Calculated properties

hexagonal ordered Ge$_{1.5}$Si$_{1.5}$N$_{4}$ [P$\bar{6}$] (external pressure of 15 GPa) was studied in MACE-MPA-0 (machine-learned potential), where its V/N equals 10.9 Å³/atom.